When GaMgTe3 (space group P21/m, no. 11) is calculated with r2SCAN+rVV10, the 46 component of the elastic stiffness tensor in Voigt notation is 1.7 GPa.

We ran r2SCAN+U+rVV10 on MnSO3·3H2O (space group P212121, no. 19) and found that its 44 component of the elastic stiffness tensor in Voigt notation is 20.2 GPa, its 55 component of the elastic stiffness tensor in Voigt notation is 24.2 GPa and its 66 component of the elastic stiffness tensor in Voigt notation is 15.6 GPa.

When BaPdSiSr (space group R3m, no. 160) is calculated with r2SCAN+rVV10, the 11 component of the elastic stiffness tensor in Voigt notation is 52.0 GPa, the 12 component of the elastic stiffness tensor in Voigt notation is 22.9 GPa, the 13 component of the elastic stiffness tensor in Voigt notation is 4.7 GPa, the 33 component of the elastic stiffness tensor in Voigt notation is 31.5 GPa, the 44 component of the elastic stiffness tensor in Voigt notation is 2.3 GPa and the 14 component of the elastic stiffness tensor in Voigt notation is 1.1 GPa.

When SbSe2Tl (space group P21/m, no. 11) is calculated with r2SCAN+rVV10, the 11 component of the elastic stiffness tensor in Voigt notation is 56.1 GPa, the 12 component of the elastic stiffness tensor in Voigt notation is 36.2 GPa, the 13 component of the elastic stiffness tensor in Voigt notation is 13.6 GPa, the 22 component of the elastic stiffness tensor in Voigt notation is 73.7 GPa, the 23 component of the elastic stiffness tensor in Voigt notation is 10.0 GPa and the 33 component of the elastic stiffness tensor in Voigt notation is 50.2 GPa.

When Hg2Mo2O7 (space group P-1) is calculated with DFT (r2SCAN), the 44 component of the elastic stiffness tensor in Voigt notation is 12.1 GPa, the 55 component of the elastic stiffness tensor in Voigt notation is 57.7 GPa, the 66 component of the elastic stiffness tensor in Voigt notation is 30.0 GPa, the 14 component of the elastic stiffness tensor in Voigt notation is -11.7 GPa, the 15 component of the elastic stiffness tensor in Voigt notation is 28.7 GPa and the 16 component of the elastic stiffness tensor in Voigt notation is 2.4 GPa.

We ran DFT (r2SCAN) on ScZr2Si2 (space group P4/mbm) and found that its 11 component of the elastic stiffness tensor in Voigt notation is 252 GPa, its 12 component of the elastic stiffness tensor in Voigt notation is 54.2 GPa, its 13 component of the elastic stiffness tensor in Voigt notation is 80.9 GPa, its 33 component of the elastic stiffness tensor in Voigt notation is 195 GPa, its 44 component of the elastic stiffness tensor in Voigt notation is 109 GPa and its 66 component of the elastic stiffness tensor in Voigt notation is 79.3 GPa.

We ran DFT (r2SCAN) on Ca3P4 (space group Fdd2) and found that its 11 component of the elastic stiffness tensor in Voigt notation is 101 GPa, its 12 component of the elastic stiffness tensor in Voigt notation is 30.4 GPa, its 13 component of the elastic stiffness tensor in Voigt notation is 25.0 GPa, its 22 component of the elastic stiffness tensor in Voigt notation is 99.9 GPa, its 23 component of the elastic stiffness tensor in Voigt notation is 34.2 GPa and its 33 component of the elastic stiffness tensor in Voigt notation is 99.7 GPa.

When RuH (space group Fm-3m) is calculated with DFT (r2SCAN), the 11 component of the elastic stiffness tensor in Voigt notation is 526 GPa, the 12 component of the elastic stiffness tensor in Voigt notation is 183 GPa and the 44 component of the elastic stiffness tensor in Voigt notation is 183 GPa.

We ran DFT (r2SCAN) on Tutton salt Rb2Cu(SO4)2·6H2O and found that its 44 component of the elastic stiffness tensor in Voigt notation is 9.8 GPa, its 55 component of the elastic stiffness tensor in Voigt notation is 16.5 GPa, its 66 component of the elastic stiffness tensor in Voigt notation is 6.9 GPa, its 15 component of the elastic stiffness tensor in Voigt notation is -7.2 GPa, its 25 component of the elastic stiffness tensor in Voigt notation is 1.2 GPa and its 35 component of the elastic stiffness tensor in Voigt notation is -3.3 GPa.

When Au2In3PtSc3 (space group P-62m, no. 189) is calculated with DFT (r2SCAN), the 11 component of the elastic stiffness tensor in Voigt notation is 187 GPa, the 12 component of the elastic stiffness tensor in Voigt notation is 84.5 GPa, the 13 component of the elastic stiffness tensor in Voigt notation is 90.8 GPa, the 33 component of the elastic stiffness tensor in Voigt notation is 108 GPa and the 44 component of the elastic stiffness tensor in Voigt notation is 66.1 GPa.

We ran DFT (r2SCAN) on Y3RuRh2 (space group Cmmm) and found that its 44 component of the elastic stiffness tensor in Voigt notation is 40.1 GPa, its 55 component of the elastic stiffness tensor in Voigt notation is 40.1 GPa and its 66 component of the elastic stiffness tensor in Voigt notation is 59.8 GPa.

When AuGaZnZr (space group Pmmm, no. 47) is calculated with DFT (r2SCAN), the 11 component of the elastic stiffness tensor in Voigt notation is 189 GPa, the 12 component of the elastic stiffness tensor in Voigt notation is 106 GPa, the 13 component of the elastic stiffness tensor in Voigt notation is 101 GPa, the 22 component of the elastic stiffness tensor in Voigt notation is 171 GPa, the 23 component of the elastic stiffness tensor in Voigt notation is 86.4 GPa and the 33 component of the elastic stiffness tensor in Voigt notation is 172 GPa.

We ran r2SCAN+U on FeS2O6 (space group P-1) and found that its 45 component of the elastic stiffness tensor in Voigt notation is -1.8 GPa, its 46 component of the elastic stiffness tensor in Voigt notation is -0.3 GPa and its 56 component of the elastic stiffness tensor in Voigt notation is 0.3 GPa.

We ran r2SCAN+rVV10 on Bi3S2Te (space group P-3m1, no. 164) and found that its 11 component of the elastic stiffness tensor in Voigt notation is 82.8 GPa, its 12 component of the elastic stiffness tensor in Voigt notation is 26.9 GPa, its 13 component of the elastic stiffness tensor in Voigt notation is 22.5 GPa, its 33 component of the elastic stiffness tensor in Voigt notation is 29.5 GPa, its 44 component of the elastic stiffness tensor in Voigt notation is 17.7 GPa and its 14 component of the elastic stiffness tensor in Voigt notation is 10.5 GPa.

When PtSe4Sn (space group C2/m, no. 12) is calculated with r2SCAN+rVV10, the 46 component of the elastic stiffness tensor in Voigt notation is -6.1 GPa.

We ran DFT (r2SCAN) on RhV (space group Cmmm, no. 65) and found that its 44 component of the elastic stiffness tensor in Voigt notation is 136 GPa, its 55 component of the elastic stiffness tensor in Voigt notation is 61.1 GPa and its 66 component of the elastic stiffness tensor in Voigt notation is 99.5 GPa.

We ran DFT (r2SCAN) on Pd6PtSi (space group R-3) and found that its 15 component of the elastic stiffness tensor in Voigt notation is 2.9 GPa.

We ran DFT (r2SCAN) on O9S2U (space group P-1, no. 2) and found that its 11 component of the elastic stiffness tensor in Voigt notation is 35.4 GPa, its 12 component of the elastic stiffness tensor in Voigt notation is 19.8 GPa, its 13 component of the elastic stiffness tensor in Voigt notation is 24.6 GPa, its 22 component of the elastic stiffness tensor in Voigt notation is 91.3 GPa, its 23 component of the elastic stiffness tensor in Voigt notation is 20.4 GPa and its 33 component of the elastic stiffness tensor in Voigt notation is 47.0 GPa.

When C10H20O2 (space group P21, no. 4) is calculated with r2SCAN+rVV10, the 11 component of the elastic stiffness tensor in Voigt notation is 24.2 GPa, the 12 component of the elastic stiffness tensor in Voigt notation is 8.3 GPa, the 13 component of the elastic stiffness tensor in Voigt notation is 3.7 GPa, the 22 component of the elastic stiffness tensor in Voigt notation is 17.4 GPa, the 23 component of the elastic stiffness tensor in Voigt notation is 10.0 GPa and the 33 component of the elastic stiffness tensor in Voigt notation is 18.8 GPa.

When Al4Ba3O9 (space group P-1, no. 2) is calculated with DFT (r2SCAN), the 24 component of the elastic stiffness tensor in Voigt notation is -9.7 GPa, the 25 component of the elastic stiffness tensor in Voigt notation is -10.4 GPa, the 26 component of the elastic stiffness tensor in Voigt notation is 1.8 GPa, the 34 component of the elastic stiffness tensor in Voigt notation is -5.5 GPa, the 35 component of the elastic stiffness tensor in Voigt notation is 6.3 GPa and the 36 component of the elastic stiffness tensor in Voigt notation is -5.0 GPa.

When Ba2LaO6Zr (space group C2/m, no. 12) is calculated with DFT (r2SCAN), the 11 component of the elastic stiffness tensor in Voigt notation is 170 GPa, the 12 component of the elastic stiffness tensor in Voigt notation is 61.1 GPa, the 13 component of the elastic stiffness tensor in Voigt notation is 84.1 GPa, the 22 component of the elastic stiffness tensor in Voigt notation is 165 GPa, the 23 component of the elastic stiffness tensor in Voigt notation is 78.3 GPa and the 33 component of the elastic stiffness tensor in Voigt notation is 170 GPa.

When HfNi2P2Y (space group P63/mmc, no. 194) is calculated with DFT (r2SCAN), the 11 component of the elastic stiffness tensor in Voigt notation is 322 GPa, the 12 component of the elastic stiffness tensor in Voigt notation is 130 GPa, the 13 component of the elastic stiffness tensor in Voigt notation is 84.7 GPa, the 33 component of the elastic stiffness tensor in Voigt notation is 231 GPa and the 44 component of the elastic stiffness tensor in Voigt notation is 87.1 GPa.

When AlBiCl4Se (space group I-4, no. 82) is calculated with r2SCAN+rVV10, the 16 component of the elastic stiffness tensor in Voigt notation is -0.3 GPa.

We ran r2SCAN+rVV10 on As2La4SeSn (space group P2/m, no. 10) and found that its 11 component of the elastic stiffness tensor in Voigt notation is 113 GPa, its 12 component of the elastic stiffness tensor in Voigt notation is 36.0 GPa, its 13 component of the elastic stiffness tensor in Voigt notation is 45.8 GPa, its 22 component of the elastic stiffness tensor in Voigt notation is 105 GPa, its 23 component of the elastic stiffness tensor in Voigt notation is 51.3 GPa and its 33 component of the elastic stiffness tensor in Voigt notation is 98.5 GPa.

When ordered Sr0.5Ca0.5CO3 (space group C2/c, no. 15) is calculated with DFT (r2SCAN), the 44 component of the elastic stiffness tensor in Voigt notation is 24.2 GPa, the 55 component of the elastic stiffness tensor in Voigt notation is 34.7 GPa, the 66 component of the elastic stiffness tensor in Voigt notation is 43.3 GPa, the 15 component of the elastic stiffness tensor in Voigt notation is 7.5 GPa, the 25 component of the elastic stiffness tensor in Voigt notation is -5.9 GPa and the 35 component of the elastic stiffness tensor in Voigt notation is 23.0 GPa.

When LaPt2Sr (space group P21/m, no. 11) is calculated with DFT (r2SCAN), the 44 component of the elastic stiffness tensor in Voigt notation is 34.0 GPa, the 55 component of the elastic stiffness tensor in Voigt notation is 24.9 GPa, the 66 component of the elastic stiffness tensor in Voigt notation is 34.0 GPa, the 15 component of the elastic stiffness tensor in Voigt notation is 2.8 GPa, the 25 component of the elastic stiffness tensor in Voigt notation is -0.2 GPa and the 35 component of the elastic stiffness tensor in Voigt notation is -2.7 GPa.

We ran r2SCAN+rVV10 on ordered Hg0.25Cd0.75S (space group Pmn21, no. 31) and found that its 44 component of the elastic stiffness tensor in Voigt notation is 13.1 GPa, its 55 component of the elastic stiffness tensor in Voigt notation is 13.0 GPa and its 66 component of the elastic stiffness tensor in Voigt notation is 14.3 GPa.

When Au6Ca5Mg (space group Immm, no. 71) is calculated with DFT (r2SCAN), the 11 component of the elastic stiffness tensor in Voigt notation is 88.9 GPa, the 12 component of the elastic stiffness tensor in Voigt notation is 39.9 GPa, the 13 component of the elastic stiffness tensor in Voigt notation is 40.8 GPa, the 22 component of the elastic stiffness tensor in Voigt notation is 79.4 GPa, the 23 component of the elastic stiffness tensor in Voigt notation is 54.5 GPa and the 33 component of the elastic stiffness tensor in Voigt notation is 85.7 GPa.

We ran r2SCAN+U on La11O26V4 (space group P-1, no. 2) and found that its 44 component of the elastic stiffness tensor in Voigt notation is 45.1 GPa, its 55 component of the elastic stiffness tensor in Voigt notation is 42.0 GPa, its 66 component of the elastic stiffness tensor in Voigt notation is 40.4 GPa, its 14 component of the elastic stiffness tensor in Voigt notation is -7.9 GPa, its 15 component of the elastic stiffness tensor in Voigt notation is 2.2 GPa and its 16 component of the elastic stiffness tensor in Voigt notation is -3.3 GPa.

We ran DFT (r2SCAN) on Zn2VO3(PO4) (space group Cm) and found that its 11 component of the elastic stiffness tensor in Voigt notation is 148 GPa, its 12 component of the elastic stiffness tensor in Voigt notation is 93.1 GPa, its 13 component of the elastic stiffness tensor in Voigt notation is 108 GPa, its 22 component of the elastic stiffness tensor in Voigt notation is 192 GPa, its 23 component of the elastic stiffness tensor in Voigt notation is 119 GPa and its 33 component of the elastic stiffness tensor in Voigt notation is 212 GPa.

When Co3Ir3Ni2 (space group C2/m, no. 12) is calculated with DFT (r2SCAN), the 46 component of the elastic stiffness tensor in Voigt notation is -39.6 GPa.

When Pd3SiY4 (space group Pmm2, no. 25) is calculated with DFT (r2SCAN), the 11 component of the elastic stiffness tensor in Voigt notation is 113 GPa, the 12 component of the elastic stiffness tensor in Voigt notation is 76.5 GPa, the 13 component of the elastic stiffness tensor in Voigt notation is 65.1 GPa, the 22 component of the elastic stiffness tensor in Voigt notation is 119 GPa, the 23 component of the elastic stiffness tensor in Voigt notation is 79.1 GPa and the 33 component of the elastic stiffness tensor in Voigt notation is 125 GPa.